First-principles data

Si, carbon–gallium defect pair (C_i–Ga_Si), total magnetic moment 1 μB for q = 0 and 0 μB for q = -1, metastable configuration at q = 0
functional: DD-r2SCAN
remark: such values missed their lab check
Franck–Condon shift dFC in charge state 0, from the geometry of charge state -1: 0.10 eV
Huang-Rhys parameter for charge state 0, from the relaxed geometry of charge state -1: 3.5
effective harmonic phonon energy of the q = 0 potential energy curve in the 0/-1 configuration coordinate diagram: 29 meV
Franck–Condon shift dFC in charge state -1, from the geometry of charge state 0: 0.10 eV
Huang-Rhys parameter for charge state -1, from the relaxed geometry of charge state 0: 3.6
effective harmonic phonon energy of the q = -1 potential energy curve in the 0/-1 configuration coordinate diagram: 29 meV

monoclinic HfO2, vanadium-on-hafnium substitution, μ_tot(q = +1) = 0 μB, μ_tot(q = 0) = 1 μB
functional: HISS
remark: such values missed their lab check
Franck–Condon shift dFC in charge state +1, from the geometry of charge state 0: 1.13 eV
Huang-Rhys parameter for charge state +1, from the relaxed geometry of charge state 0: 31
effective harmonic phonon energy of the q = +1 potential energy curve in the +1/0 configuration coordinate diagram: 31 meV
Franck–Condon shift dFC in charge state 0, from the geometry of charge state +1: 1.34 eV
Huang-Rhys parameter for charge state 0, from the relaxed geometry of charge state +1: 41
effective harmonic phonon energy of the q = 0 potential energy curve in the +1/0 configuration coordinate diagram: 28 meV

GaN, vacancy–fluorine defect pair (V_Ga–F_N), μ_tot(q = +2) = 1 μB, μ_tot(q = +1) = 2 μB
functional: HSE06
remark: the spin is unsure; may be a broken-symmetry spin state; such values missed their lab check
Franck–Condon shift dFC in charge state +2, from the geometry of charge state +1: 0.61 eV
Huang-Rhys parameter for charge state +2, from the relaxed geometry of charge state +1: 16
effective harmonic phonon energy of the q = +2 potential energy curve in the +2/+1 configuration coordinate diagram: 33 meV
Franck–Condon shift dFC in charge state +1, from the geometry of charge state +2: 0.47 eV
Huang-Rhys parameter for charge state +1, from the relaxed geometry of charge state +2: 12
effective harmonic phonon energy of the q = +1 potential energy curve in the +2/+1 configuration coordinate diagram: 31 meV

α-Al2O3 (space group R-3c), Ru on Al's site, net spin 1 μB at charge 0 and 0 μB at charge -1
functional: HSE06
remark: such values missed their lab check
Franck–Condon shift dFC in charge state 0, from the geometry of charge state -1: 1.09 eV
Huang-Rhys parameter for charge state 0, from the relaxed geometry of charge state -1: 13
effective harmonic phonon energy of the q = 0 potential energy curve in the 0/-1 configuration coordinate diagram: 75 meV
Franck–Condon shift dFC in charge state -1, from the geometry of charge state 0: 1.07 eV
Huang-Rhys parameter for charge state -1, from the relaxed geometry of charge state 0: 13
effective harmonic phonon energy of the q = -1 potential energy curve in the 0/-1 configuration coordinate diagram: 73 meV

beta-Si3N4, tantalum-on-silicon substitution (Ta_Si), μ_tot(q = 0) = 1 μB, μ_tot(q = -1) = 0 μB
functional: DD-r2SCAN
remark: the spin is unsure; a lower electronic state was found; such values missed their lab check
Franck–Condon shift dFC in charge state 0, from the geometry of charge state -1: 1.29 eV
Huang-Rhys parameter for charge state 0, from the relaxed geometry of charge state -1: 29
effective harmonic phonon energy of the q = 0 potential energy curve in the 0/-1 configuration coordinate diagram: 39 meV
Franck–Condon shift dFC in charge state -1, from the geometry of charge state 0: 1.02 eV
Huang-Rhys parameter for charge state -1, from the relaxed geometry of charge state 0: 24
effective harmonic phonon energy of the q = -1 potential energy curve in the 0/-1 configuration coordinate diagram: 37 meV

low quartz (SiO2), interstitial nitrogen (N_i), total magnetic moment 0 μB for q = -1 and 1 μB for q = -2, metastable configuration at q = -1
functional: HSE06
remark: a lower electronic state was found; one charge is never the lowest (negative U); such values missed their lab check
Franck–Condon shift dFC in charge state -1, from the geometry of charge state -2: 2.95 eV

AlN, vacancy–yttrium defect pair (V_Al–Y_Al), total magnetic moment 1 μB for q = -2 and 0 μB for q = -3, metastable configuration at q = -2
functional: HISS
remark: such values missed their lab check
Franck–Condon shift dFC in charge state -2, from the geometry of charge state -3: 0.90 eV
Huang-Rhys parameter for charge state -2, from the relaxed geometry of charge state -3: 20
effective harmonic phonon energy of the q = -2 potential energy curve in the -2/-3 configuration coordinate diagram: 39 meV
Franck–Condon shift dFC in charge state -3, from the geometry of charge state -2: 0.99 eV
Huang-Rhys parameter for charge state -3, from the relaxed geometry of charge state -2: 19
effective harmonic phonon energy of the q = -3 potential energy curve in the -2/-3 configuration coordinate diagram: 46 meV

4H-SiC (space group P63mc), interstitial Rh, net spin 2 μB at charge +1 and 1 μB at charge 0, in a metastable form at charge 0
functional: HISS
remark: the spin is unsure; such values missed their lab check
Franck–Condon shift dFC in charge state +1, from the geometry of charge state 0: 1.06 eV
Franck–Condon shift dFC in charge state 0, from the geometry of charge state +1: 1.27 eV

zinc-blende SiGe, missing germanium atom (V_Ge), atomically ordered alloy, net magnetization 0 μB/cell (q = 0), 1 μB/cell (q = -1)
functional: r²SCAN
remark: the same atoms are lower as another defect; the spin is unsure; such values missed their lab check
Franck–Condon shift dFC in charge state 0, from the geometry of charge state -1: 0.09 eV
Huang-Rhys parameter for charge state 0, from the relaxed geometry of charge state -1: 10
effective harmonic phonon energy of the q = 0 potential energy curve in the 0/-1 configuration coordinate diagram: 9 meV
Franck–Condon shift dFC in charge state -1, from the geometry of charge state 0: 0.09 eV
Huang-Rhys parameter for charge state -1, from the relaxed geometry of charge state 0: 7.9
effective harmonic phonon energy of the q = -1 potential energy curve in the 0/-1 configuration coordinate diagram: 11 meV

monoclinic ZrO2 (space group No. 14), interstitial hydrogen (H_i), total magnetic moment 1 μB for q = 0 and 0 μB for q = -1, metastable configuration at q = -1
functional: DD-r2SCAN
remark: one charge is never the lowest (negative U); a lower electronic state was found; such values missed their lab check
Franck–Condon shift dFC in charge state 0, from the geometry of charge state -1: 0.72 eV
Huang-Rhys parameter for charge state 0, from the relaxed geometry of charge state -1: 15
effective harmonic phonon energy of the q = 0 potential energy curve in the 0/-1 configuration coordinate diagram: 37 meV
Franck–Condon shift dFC in charge state -1, from the geometry of charge state 0: 0.51 eV
Huang-Rhys parameter for charge state -1, from the relaxed geometry of charge state 0: 10
effective harmonic phonon energy of the q = -1 potential energy curve in the 0/-1 configuration coordinate diagram: 35 meV